DFT results

strontium gold tin germanide Sr2Au3Sn4Ge [P-4m2, no. 115], neutral Sn self-interstitial, periodic cell with 30 atoms by HSE06 => density of states within about 0.4 eV of the Fermi level 0.301 states/eV per atom
vanadium aluminum nitride V2AlN [R-3m, no. 166], neutral Al monovacancy, periodic cell with 28 atoms by HSE06 => density of states within about 0.4 eV of the Fermi level 0.632 states/eV per atom
Sr2Ca4La [P3m1] by HSE06 => density of states within about 0.4 eV of the Fermi level 1.086 states/eV per atom
Hf6FeSe2 [P31m], neutral Hf vacancy (14-fold site), 27-atom cell by r2SCAN => density of states within about 0.4 eV of the Fermi level 0.637 states/eV per atom
La3TiSb5 [P63/mcm] by PBEsol => density of states within about 0.4 eV of the Fermi level 0.390 states/eV per atom
niobium selenide Nb3Se4 [P63/m, no. 176] by r2SCAN => density of states within about 0.4 eV of the Fermi level 0.422 states/eV per atom
Ca-Ga-Au compound Ca6GaAu7 [P1, no. 1], pair in the far arrangement by optB88-vdW => density of states within about 0.4 eV of the Fermi level 0.490 states/eV per atom
Rh3NiGa2 [P4/mmm], Ge substituting for Ga, 1 in 8 by HSE06 => density of states within about 0.4 eV of the Fermi level 0.250 states/eV per atom, spin polarisation near the Fermi level -24.82 %, net spin moment of the cell 6.484 μB, largest spin moment on one atom 1.341 μB
Ca-Pd-Au compound Ca2PdAu [P4/mmm, no. 123], substitutional Cd impurity at the Ca site, on 1 of 16 sublattice sites by LDA => density of states within about 0.4 eV of the Fermi level 0.431 states/eV per atom
ZrWGe [Pnma], neutral Ge vacancy, 24-atom cell by r2SCAN => density of states within about 0.4 eV of the Fermi level 0.432 states/eV per atom
Au-Cu compound Au2Cu13 [P-1, no. 2], substitutional Pd impurity at the Au site, on 1 of 4 sublattice sites by HSE12 => density of states within about 0.4 eV of the Fermi level 0.219 states/eV per atom
W3Mo4 [I4/mmm] by PBEsol => density of states within about 0.4 eV of the Fermi level 0.569 states/eV per atom
RuCoNiAl3 [P4mm], Sn substituting for Al (next to 6 Al, 4 Co and 4 Ni), 1 in 12 by GAM => density of states within about 0.4 eV of the Fermi level 0.487 states/eV per atom, spin polarisation near the Fermi level 0.30 %, net spin moment of the cell 1.124 μB, largest spin moment on one atom 0.405 μB
Sc-Ir-Cu-Al compound Sc4IrCu2Al [R-3m, no. 166] by AM05 => density of states within about 0.4 eV of the Fermi level 0.636 states/eV per atom
cesium lead chromium chloride Cs2PbCrCl6 [I4/m, no. 87], substitutional Ag impurity at the Pb site, on 1 of 4 sublattice sites by HSE06 (remark: doubtful: the run may have ended in a false, metastable or unconverged electronic or spin state) => density of states within about 0.4 eV of the Fermi level 0.090 states/eV per atom
TaNbW6 [Cmmm], neutral C interstitial, 32-atom cell by PBEsol => density of states within about 0.4 eV of the Fermi level 0.427 states/eV per atom